Calculated properties

AgBr (100) deposited on AlAs (100) was studied in r2SCAN+rVV10 with HSE06 band edges, where its VBM of the film relative to the substrate equals -1.67 eV and its CBM of the film relative to the substrate equals -1.71 eV. P63/mmc WS2(0001) on P42/mnm GeO2(110) was studied in r2SCAN+rVV10 with HSE06 band edges, where its VBM of the film relative to the substrate equals 3.58 eV and its CBM of the film relative to the substrate equals 1.34 eV. Within r2SCAN+rVV10 with HSE06 band edges, P63mc GaN(11-20) on R-3m La2GeI2(0001) is found to have a VBM of the film relative to the substrate of -0.951 eV and a CBM of the film relative to the substrate of 1.61 eV. Ge₄As₂Te₇ (0001) deposited on MgB₉N (101̄1) was studied in r2SCAN+rVV10 with HSE06 band edges, where its VBM of the film relative to the substrate equals 0.944 eV. P4/nmm LaOF(100) on I4/mmm Bi2O2Se(103) was studied in r2SCAN+rVV10 with HSE06 band edges, where its VBM of the film relative to the substrate equals -1.40 eV and its CBM of the film relative to the substrate equals 4.04 eV. Within r2SCAN+rVV10 with HSE06 band edges, ZnPdF₆ (011̄2) deposited on trigonal SiO₂ (101̄0) is found to have a VBM of the film relative to the substrate of -0.163 eV and a CBM of the film relative to the substrate of -4.13 eV. Li₃PO₄ (110) deposited on ZnSiN₂ (120), coincidence cell 3 was studied in r2SCAN+rVV10 with HSE06 band edges, where its VBM of the film relative to the substrate equals -2.71 eV and its CBM of the film relative to the substrate equals 0.377 eV. cubic CdS (110) deposited on Sr₂SnS₄ (100), coincidence cell 2 was studied in r2SCAN+rVV10 with HSE06 band edges, where its VBM of the film relative to the substrate equals 0.294 eV and its CBM of the film relative to the substrate equals -1.18 eV. La₂Hf₂O₇ (110) deposited on cubic GaN (110) was studied in r2SCAN+rVV10 with HSE06 band edges, where its VBM of the film relative to the substrate equals -1.18 eV and its CBM of the film relative to the substrate equals 1.72 eV. Within r2SCAN+rVV10 with HSE06 band edges, BeO (101̄0) deposited on Li₃TaO₄ (010) is found to have a VBM of the film relative to the substrate of -0.335 eV and a CBM of the film relative to the substrate of 3.10 eV. Fm-3m SrS(100) on P42/ncm AuI(001) was studied in r2SCAN+rVV10 with HSE06 band edges, where its VBM of the film relative to the substrate equals -0.113 eV and its CBM of the film relative to the substrate equals 1.20 eV. Within r2SCAN+rVV10 with HSE06 band edges, ZnSe (110) deposited on Sc₂Se₃ (001) is found to have a VBM of the film relative to the substrate of -0.364 eV and a CBM of the film relative to the substrate of 0.728 eV. Within r2SCAN+rVV10 with HSE06 band edges, ZnWO₄ (010) deposited on ScNbO₄ (010) is found to have a VBM of the film relative to the substrate of -0.159 eV and a CBM of the film relative to the substrate of -0.947 eV. Within r2SCAN+rVV10 with HSE06 band edges, RbH (100) deposited on ZrOS (100) is found to have a VBM of the film relative to the substrate of 0.193 eV and a CBM of the film relative to the substrate of 0.613 eV. PbO (100) deposited on Nb₂O₅ (100) was studied in r2SCAN+rVV10 with HSE06 band edges, where its VBM of the film relative to the substrate equals 3.34 eV and its CBM of the film relative to the substrate equals 2.13 eV. KMgF₃ (100) deposited on ScF₃ (110), coincidence cell 3 was studied in r2SCAN+rVV10 with HSE06 band edges, where its VBM of the film relative to the substrate equals 1.61 eV and its CBM of the film relative to the substrate equals 2.62 eV.